DFT results

Ba2Sm2MnFe2ScO11 (P2_1); r2SCAN (remark: 4f moments left out); largest site-resolved magnetic moment: 3.64 Bohr magnetons; saturation magnetic polarisation Js: 0.00 T; energy change from FM to the most stable non-FM ordering: -167 meV per magnetic atom
FeRu5Al4 (P4/mmm); r2SCAN; largest site-resolved magnetic moment: 3.07 Bohr magnetons; saturation magnetic polarisation Js: 0.00 T; magnitude of the spin polarisation P at the Fermi energy: 0.00 %; energy change from FM to the most stable non-FM ordering: -52 meV per magnetic atom
LaTiAs2 (P3); r²SCAN+rVV10; largest site-resolved magnetic moment: 0.57 Bohr magnetons; saturation magnetic polarisation Js: 0.00 T; magnitude of the spin polarisation P at the Fermi energy: 0.00 %; energy change from FM to the most stable non-FM ordering: -4 meV per magnetic atom
Ba2BiCoO5 (P2_1/c); r²SCAN+U; largest site-resolved magnetic moment: 2.72 Bohr magnetons; saturation magnetic polarisation Js: 0.00 T; energy change from FM to the most stable non-FM ordering: -6 meV per magnetic atom